First-principles data

Task: estimate the DFT-PBEsol result for an unsupported 2.96-nm-thick nanosheet with (100) faces, made of CoAl (cobalt monoaluminide) [Pm-3m] (conduction along [010] at 300 K, decomposed by atomic-sphere projection, 21 layers of atoms, each face ending in aluminum).
Answer: relative contribution of atomic layer 1 from the top (aluminum) to the ballistic conductance 1.4 %, relative contribution of atomic layer 2 from the top (cobalt) to the ballistic conductance 12.6 %, relative contribution of atomic layer 3 from the top (aluminum) to the ballistic conductance 0.5 %, relative contribution of atomic layer 4 from the top (cobalt) to the ballistic conductance 10.3 %, relative contribution of atomic layer 5 from the top (aluminum) to the ballistic conductance 0.4 % and relative contribution of atomic layer 6 from the top (cobalt) to the ballistic conductance 8.4 %

Q: What does DFT-r2SCAN give for an unsupported 0.78-nm-thick nanosheet with (001) faces, made of MoSi2 (moly disilicide) [I4/mmm] (6 atomic planes, both surfaces ending in Si 1.29 Å above the adjacent Mo plane as cut, ordered O overlayer adsorbed on the upper surface at 9.7 atoms nm⁻², current in the [010] direction at 300 K, from atomic-sphere projections) (remark: partly reconstructed from the ideal cut)?
A: The relative contribution of adsorbed oxygen to the ballistic conductance is 3.4 %, the relative contribution of atomic layer 1 from the top (silicon) to the ballistic conductance is 1.3 %, the relative contribution of atomic layer 2 from the top (molybdenum) to the ballistic conductance is 32.0 %, the relative contribution of atomic layer 3 from the top (silicon) to the ballistic conductance is 1.3 %, the relative contribution of atomic layer 4 from the top (silicon) to the ballistic conductance is 1.1 % and the relative contribution of atomic layer 5 from the top (molybdenum) to the ballistic conductance is 47.2 %.

Q: What does DFT-r2SCAN give for an unsupported 0.62-nm-thick nanosheet with (111) faces, made of NiSi2 (nickel disilicide) [Fm-3m] (6 atomic planes, both surfaces ending in Si 0.78 Å above the adjacent Ni plane as cut, ordered N overlayer adsorbed on the upper surface at 8 atoms nm⁻², current in the [10-1] direction at 300 K, from atomic-sphere projections) (remark: the adsorbed layer is unstable against desorbing as molecules)?
A: The relative contribution of adsorbed nitrogen to the ballistic conductance is 23.7 %, the relative contribution of atomic layer 1 from the top (silicon) to the ballistic conductance is 7.9 %, the relative contribution of atomic layer 2 from the top (nickel) to the ballistic conductance is 30.7 %, the relative contribution of atomic layer 3 from the top (silicon) to the ballistic conductance is 6.6 %, the relative contribution of atomic layer 4 from the top (silicon) to the ballistic conductance is 4.7 % and the relative contribution of atomic layer 5 from the top (nickel) to the ballistic conductance is 20.5 %.

Task: estimate the DFT-r2SCAN result for a freestanding nanowire (growth direction [100], diameter 0.87 nm) of Ag (metallic silver) [Fm-3m] (resolved by projection on spheres around the atoms, axial current, 300 K, 14 atoms in the 1D unit cell).
Answer: fraction of the ballistic conductance carried by undercoordinated atoms 87.0 %